DFT results

Task: estimate the r2SCAN ΔSCF on r2SCAN+rVV10 geometries result for a Mo atom (in C5MoO5; bonded to 5 C, and to O of the surface) of reacted Mo(CO)6 (split into C5MoO5 (on Mo and O) and CO (on Mo)) on 0.5 ML O(3-fold hollow)/Mo(110)-(2×1) (adsorbed at an areal density of 0.89/nm²) (remark: its lab check passed, but had no case like this; other products may be lower; less sure for a transition metal in a compound).
Answer: molybdenum 3d5/2 electron binding energy below the Fermi level after calibration against a single experimental peak 228.18 eV, binding energy offset of the molybdenum 3d5/2 photoemission peak from the substrate's own peak 0.29 eV, Mo 3d5/2 CLS in the initial-state approximation, relative to the substrate peak -0.13 eV and final-state (screening) contribution to the Mo 3d5/2 binding energy shift from the substrate line 0.42 eV